Computed values

Crystal  Symmetry  System  Theory  Result
VSnS4  P3m1  +1% biaxial strain in the (0001) plane, other dimensions held  PET-OMat-S+D3(BJ) (machine-learned potential)  energy relative to the unstrained cell 1.785 meV/atom; mean in-plane stress, positive in tension 1.411 GPa
Hf₂SnSiO₈  I-4m2, no. 119  +3% equibiaxial strain in (001)  LAK  energy relative to the unstrained cell 21.51 meV/atom; mean in-plane stress, positive in tension 9.689 GPa
K₃Ta₂NbO₉  P4/mmm, no. 123  +2% equibiaxial strain in (110), other strain components zero  DFT-PBEsol  energy relative to the unstrained cell 13.90 meV/atom; mean in-plane stress, positive in tension 8.605 GPa
InTe  P6₃/mmc, no. 194  +1.6% strain applied along the [11-20] axis  PBE+D3(BJ)  energy relative to the unstrained cell 1.199 meV/atom; uniaxial stress, positive in tension 0.673 GPa